Calculated properties

GaMe3 adsorbed on dried amorphous SiO2, with strained, exposed Si and 1.4 free OH per nm², coverage 0.69 per nm², intact | r²SCAN+rVV10 (remark: one small patch, and a learned potential made the glass; the surface is metastable, as it has a lower form; at best metastable, as a reacted form is lower in r2SCAN+rVV10) | deformation energy of the surface: 0.03 eV | deformation energy of the adsorbate: 0.07 eV | interaction energy (E_int) of the distorted fragments, adsorbate and surface: -0.85 eV | nonlocal dispersion contribution to the adsorption energy: -0.33 eV
W(CO)6 on clean Mo(110), non-dissociative adsorption, θ = 0.89 nm⁻² | r²SCAN+rVV10 (remark: partly dissociated, with a bond stretched by over 18%) | deformation energy of the surface: 0.77 eV | deformation energy of the adsorbate: 6.44 eV | interaction energy (E_int) of the distorted fragments, adsorbate and surface: -12.52 eV | nonlocal dispersion contribution to the adsorption energy: -1.04 eV
SiH4 adsorbed on Si(111), with one H on each top Si atom, coverage 0.87 per nm², intact | r²SCAN+rVV10 | deformation energy of the surface: 0.00 eV | deformation energy of the adsorbate: 0.00 eV | interaction energy (E_int) of the distorted fragments, adsorbate and surface: -0.12 eV | nonlocal dispersion contribution to the adsorption energy: -0.10 eV | ΔE_ZPE on adsorption: 0.03 eV | highest adsorbate harmonic frequency: 2239 cm-1
SnCl4 adsorbed on hydroxylated anatase TiO2(001), with 4.7 terminal OH per nm², coverage 0.78 per nm², intact | r²SCAN+rVV10 (remark: the real surface's reconstruction is left out) | deformation energy of the surface: 0.44 eV | deformation energy of the adsorbate: 0.69 eV | interaction energy (E_int) of the distorted fragments, adsorbate and surface: -1.96 eV | nonlocal dispersion contribution to the adsorption energy: -0.35 eV | ΔE_ZPE on adsorption: 0.02 eV | highest adsorbate harmonic frequency: 362 cm-1
MeOH adsorbed on a free monolayer of WS2, coverage 0.72 per nm², intact | r²SCAN+rVV10 | deformation energy of the surface: 0.00 eV | deformation energy of the adsorbate: 0.00 eV | interaction energy (E_int) of the distorted fragments, adsorbate and surface: -0.23 eV | nonlocal dispersion contribution to the adsorption energy: -0.14 eV | ΔE_ZPE on adsorption: 0.02 eV | highest adsorbate harmonic frequency: 3807 cm-1
C5Me5H adsorbed on bare Cu(111), non-dissociative adsorption, θ = 1.14 nm⁻² | r²SCAN+rVV10 | deformation energy of the surface: 0.02 eV | deformation energy of the adsorbate: 0.07 eV | interaction energy (E_int) of the distorted fragments, adsorbate and surface: -1.26 eV | nonlocal dispersion contribution to the adsorption energy: -0.77 eV
Si2Cl6 adsorbed on the amorphous HfO2 surface carrying 6.7 OH per square nanometre, non-dissociative adsorption, θ = 0.84 nm⁻² | r²SCAN+rVV10 (remark: one small patch, and a learned potential made the glass; at best metastable, as a reacted form is lower in r2SCAN+rVV10) | deformation energy of the surface: 2.09 eV | deformation energy of the adsorbate: 3.51 eV | interaction energy (E_int) of the distorted fragments, adsorbate and surface: -7.36 eV | nonlocal dispersion contribution to the adsorption energy: -0.59 eV
SiH3 over Ir(111) partly covered by a (2×2) O adlayer of one-quarter monolayer in fcc threefold hollows, non-dissociative adsorption, θ = 0.98 nm⁻² | r²SCAN+rVV10 (remark: at best metastable, as a reacted form is lower in r2SCAN+rVV10) | deformation energy of the surface: 0.06 eV | deformation energy of the adsorbate: 0.02 eV | interaction energy (E_int) of the distorted fragments, adsorbate and surface: -2.95 eV | nonlocal dispersion contribution to the adsorption energy: -0.27 eV | ΔE_ZPE on adsorption: 0.10 eV | highest adsorbate harmonic frequency: 2182 cm-1
HBr adsorbed on single-layer WSe2 without a substrate, non-dissociative adsorption, θ = 0.66 nm⁻² | r²SCAN+rVV10 | deformation energy of the surface: 0.00 eV | deformation energy of the adsorbate: 0.00 eV | interaction energy (E_int) of the distorted fragments, adsorbate and surface: -0.18 eV | nonlocal dispersion contribution to the adsorption energy: -0.11 eV | ΔE_ZPE on adsorption: 0.02 eV | highest adsorbate harmonic frequency: 2468 cm-1
InMe3 adsorbed on hydroxylated monoclinic ZrO2(-111), with 4.5 bridging OH per nm², non-dissociative adsorption, θ = 0.75 nm⁻² | r²SCAN+rVV10 (remark: a bond of the surface opens) | deformation energy of the surface: 0.50 eV | deformation energy of the adsorbate: 0.59 eV | interaction energy (E_int) of the distorted fragments, adsorbate and surface: -2.50 eV | nonlocal dispersion contribution to the adsorption energy: -0.43 eV
hexafluorobutadiene adsorbed on fluorinated β-Ga2O3(010), with 2.9 terminal F and 8.7 bridging F per nm², non-dissociative adsorption, θ = 0.73 nm⁻² | r²SCAN+rVV10 (remark: the surface is metastable, as it has a lower form) | deformation energy of the surface: 0.15 eV | deformation energy of the adsorbate: 0.12 eV | interaction energy (E_int) of the distorted fragments, adsorbate and surface: -1.28 eV | nonlocal dispersion contribution to the adsorption energy: -0.43 eV
H2O on AlN(10-10) with every top Al capped by one NH2 and every top N capped by one H, non-dissociative adsorption, θ = 1.08 nm⁻² | r²SCAN+rVV10 | deformation energy of the surface: 0.32 eV | deformation energy of the adsorbate: 0.02 eV | interaction energy (E_int) of the distorted fragments, adsorbate and surface: -0.92 eV | nonlocal dispersion contribution to the adsorption energy: -0.11 eV | ΔE_ZPE on adsorption: 0.11 eV | highest adsorbate harmonic frequency: 3497 cm-1
Hf(MeCp)2Me(OMe) adsorbed on amorphous Si2N2O with 1.7 NH2, 3.4 OH and 3.4 NH per nm², non-dissociative adsorption, θ = 0.85 nm⁻² | r²SCAN+rVV10 (remark: one small patch, and a learned potential made the glass; the surface is metastable, as it has a lower form) | deformation energy of the surface: 0.06 eV | deformation energy of the adsorbate: 0.06 eV | interaction energy (E_int) of the distorted fragments, adsorbate and surface: -1.19 eV | nonlocal dispersion contribution to the adsorption energy: -0.65 eV
SiCl4 adsorbate on a clean amorphous InGaZnO4 substrate, non-dissociative adsorption, θ = 0.86 nm⁻² | r²SCAN+rVV10 (remark: one small patch, and a learned potential made the glass; at best metastable, as a reacted form is lower in r2SCAN+rVV10) | deformation energy of the surface: 0.72 eV | deformation energy of the adsorbate: 2.00 eV | interaction energy (E_int) of the distorted fragments, adsorbate and surface: -4.09 eV | nonlocal dispersion contribution to the adsorption energy: -0.54 eV | ΔE_ZPE on adsorption: 0.02 eV | highest adsorbate harmonic frequency: 695 cm-1
SiCl4 adsorbed on freestanding graphene, non-dissociative adsorption, θ = 0.77 nm⁻² | r²SCAN+rVV10 | deformation energy of the surface: 0.00 eV | deformation energy of the adsorbate: 0.00 eV | interaction energy (E_int) of the distorted fragments, adsorbate and surface: -0.38 eV | nonlocal dispersion contribution to the adsorption energy: -0.26 eV | ΔE_ZPE on adsorption: 0.01 eV | highest adsorbate harmonic frequency: 614 cm-1
SiH2Cl2/NiAl(110), clean surface, non-dissociative adsorption, θ = 1.08 nm⁻² | r²SCAN+rVV10 (remark: partly dissociated, with a bond stretched by over 18%) | deformation energy of the surface: 0.51 eV | deformation energy of the adsorbate: 2.18 eV | interaction energy (E_int) of the distorted fragments, adsorbate and surface: -4.00 eV | nonlocal dispersion contribution to the adsorption energy: -0.36 eV | ΔE_ZPE on adsorption: -0.06 eV | highest adsorbate harmonic frequency: 1766 cm-1
MoCl5 adsorbed on clean cubic TaN(100) (distorted), non-dissociative adsorption, θ = 0.65 nm⁻² | r²SCAN+rVV10 (remark: the thin slab distorts; the surface is metastable, as it has a lower form) | deformation energy of the surface: 1.73 eV | deformation energy of the adsorbate: 2.72 eV | interaction energy (E_int) of the distorted fragments, adsorbate and surface: -12.39 eV | nonlocal dispersion contribution to the adsorption energy: -0.83 eV
AlMe2Cl adsorbed on GaAs(110), with one OH on each top Ga and one H on each top As, non-dissociative adsorption, θ = 0.74 nm⁻² | r²SCAN+rVV10 (remark: the surface is metastable, as it has a lower form; at best metastable, as a reacted form is lower in r2SCAN+rVV10) | deformation energy of the surface: 0.34 eV | deformation energy of the adsorbate: 0.47 eV | interaction energy (E_int) of the distorted fragments, adsorbate and surface: -2.76 eV | nonlocal dispersion contribution to the adsorption energy: -0.32 eV
H adatom on clean α-Al2O3(1-102), adsorbate density 0.82 nm^-2 | r²SCAN+rVV10 | deformation energy of the surface: 1.72 eV | interaction energy (E_int) of the distorted fragments, adsorbate and surface: -2.51 eV | nonlocal dispersion contribution to the adsorption energy: -0.06 eV | ΔE_ZPE on adsorption: 0.31 eV | highest adsorbate harmonic frequency: 3187 cm-1
Ta(NMe2)5 adsorbed on bare C54-TiSi2(001), coverage 0.64 per nm², intact | r²SCAN+rVV10 (remark: the thin slab distorts; the surface is metastable, as it has a lower form; at best metastable, as a reacted form is lower in r2SCAN+rVV10) | deformation energy of the surface: 0.05 eV | deformation energy of the adsorbate: 0.17 eV | interaction energy (E_int) of the distorted fragments, adsorbate and surface: -1.80 eV | nonlocal dispersion contribution to the adsorption energy: -0.90 eV
H2 on NH2/NH-covered amorphous Si3N4 (4.3 and 4.3 per nm², respectively), non-dissociative adsorption, θ = 0.86 nm⁻² | r²SCAN+rVV10 (remark: one small patch, and a learned potential made the glass; the surface is metastable, as it has a lower form) | deformation energy of the surface: 0.00 eV | deformation energy of the adsorbate: 0.00 eV | interaction energy (E_int) of the distorted fragments, adsorbate and surface: -0.10 eV | nonlocal dispersion contribution to the adsorption energy: -0.05 eV | ΔE_ZPE on adsorption: 0.07 eV | highest adsorbate harmonic frequency: 4293 cm-1
GaCl3 adsorbed on bare W(110), coverage 0.88 per nm², intact | r²SCAN+rVV10 (remark: at best metastable, as a reacted form is lower in r2SCAN+rVV10) | deformation energy of the surface: 0.18 eV | deformation energy of the adsorbate: 1.01 eV | interaction energy (E_int) of the distorted fragments, adsorbate and surface: -4.18 eV | nonlocal dispersion contribution to the adsorption energy: -0.59 eV | ΔE_ZPE on adsorption: 0.00 eV | highest adsorbate harmonic frequency: 348 cm-1
SiH4 on mono-H-terminated Ge(100)-(2×1), both dimer atoms carrying one H each, non-dissociative adsorption, θ = 0.78 nm⁻² | r²SCAN+rVV10 | deformation energy of the surface: 0.00 eV | deformation energy of the adsorbate: 0.00 eV | interaction energy (E_int) of the distorted fragments, adsorbate and surface: -0.21 eV | nonlocal dispersion contribution to the adsorption energy: -0.14 eV | ΔE_ZPE on adsorption: 0.03 eV | highest adsorbate harmonic frequency: 2238 cm-1
ZrCp(NMe2)3 adsorbed on Ru(0001), with a quarter layer of O in hcp hollows (2×2), non-dissociative adsorption, θ = 0.99 nm⁻² | r²SCAN+rVV10 | deformation energy of the surface: 0.48 eV | deformation energy of the adsorbate: 1.77 eV | interaction energy (E_int) of the distorted fragments, adsorbate and surface: -4.61 eV | nonlocal dispersion contribution to the adsorption energy: -1.39 eV
atomic F adsorbed on bare zinc-blende ZnS(110), adsorbate density 0.82 nm^-2 | r²SCAN+rVV10 (remark: a bond of the surface opens) | deformation energy of the surface: 2.40 eV | interaction energy (E_int) of the distorted fragments, adsorbate and surface: -5.15 eV | nonlocal dispersion contribution to the adsorption energy: -0.04 eV | ΔE_ZPE on adsorption: 0.04 eV | highest adsorbate harmonic frequency: 416 cm-1
ZnMe2 adsorbed on bare Co(0001), non-dissociative adsorption, θ = 1.19 nm⁻² | r²SCAN+rVV10 (remark: at best metastable, as a reacted form is lower in r2SCAN+rVV10) | deformation energy of the surface: 0.48 eV | deformation energy of the adsorbate: 1.40 eV | interaction energy (E_int) of the distorted fragments, adsorbate and surface: -2.95 eV | nonlocal dispersion contribution to the adsorption energy: -0.38 eV
HfCl4 adsorbed on single-layer MoS2 without a substrate, non-dissociative adsorption, θ = 0.72 nm⁻² | r²SCAN+rVV10 | deformation energy of the surface: 0.00 eV | deformation energy of the adsorbate: 0.01 eV | interaction energy (E_int) of the distorted fragments, adsorbate and surface: -0.45 eV | nonlocal dispersion contribution to the adsorption energy: -0.34 eV | ΔE_ZPE on adsorption: 0.01 eV | highest adsorbate harmonic frequency: 396 cm-1
SiMe3(NMe2) adsorbed on hydroxylated wurtzite ZnO(0001), with 5.6 bridging OH per nm², coverage 0.92 per nm², intact | r²SCAN+rVV10 (remark: the slab has an unscreened polarization field; a bond of the surface opens) | deformation energy of the surface: 0.71 eV | deformation energy of the adsorbate: 0.26 eV | interaction energy (E_int) of the distorted fragments, adsorbate and surface: -1.96 eV | nonlocal dispersion contribution to the adsorption energy: -0.62 eV
InCl3 on clean Rh(111), non-dissociative adsorption, θ = 1.01 nm⁻² | r²SCAN+rVV10 (remark: at best metastable, as a reacted form is lower in r2SCAN+rVV10) | deformation energy of the surface: 0.37 eV | deformation energy of the adsorbate: 1.89 eV | interaction energy (E_int) of the distorted fragments, adsorbate and surface: -5.29 eV | nonlocal dispersion contribution to the adsorption energy: -0.69 eV | ΔE_ZPE on adsorption: 0.00 eV | highest adsorbate harmonic frequency: 230 cm-1
SiH4/InP(110), clean surface, non-dissociative adsorption, θ = 0.68 nm⁻² | r²SCAN+rVV10 | deformation energy of the surface: 0.01 eV | deformation energy of the adsorbate: 0.01 eV | interaction energy (E_int) of the distorted fragments, adsorbate and surface: -0.38 eV | nonlocal dispersion contribution to the adsorption energy: -0.15 eV | ΔE_ZPE on adsorption: 0.03 eV | highest adsorbate harmonic frequency: 2258 cm-1
TiN(111) with 1 ML NH on the next N sites and adsorbed HCHO, non-dissociative adsorption, θ = 1.08 nm⁻² | r²SCAN+rVV10 (remark: an idealized termination) | deformation energy of the surface: 0.02 eV | deformation energy of the adsorbate: 0.00 eV | interaction energy (E_int) of the distorted fragments, adsorbate and surface: -0.28 eV | nonlocal dispersion contribution to the adsorption energy: -0.13 eV | ΔE_ZPE on adsorption: 0.02 eV | highest adsorbate harmonic frequency: 2916 cm-1
HNMe2 adsorbed on hydroxylated rutile SnO2(110), with 4.7 terminal OH and 4.7 bridging OH per nm², non-dissociative adsorption, θ = 0.78 nm⁻² | r²SCAN+rVV10 | deformation energy of the surface: 0.21 eV | deformation energy of the adsorbate: 0.01 eV | interaction energy (E_int) of the distorted fragments, adsorbate and surface: -0.93 eV | nonlocal dispersion contribution to the adsorption energy: -0.21 eV